DFT results

* AlN(10-10), with one OH on each top Al and one H on each top N, etch step *Al + *OH + HCl(g) + H2O(g) → *Al-Cl + H2O(g) + H2O(g) (HCl turning OH into H2O, with H2O as the proton's relay), 0.93 nm² cell: r²SCAN+rVV10 (remark: the surface is metastable, as it has a lower form) newly formed Al–Cl bond distance in the product state 2.16 Å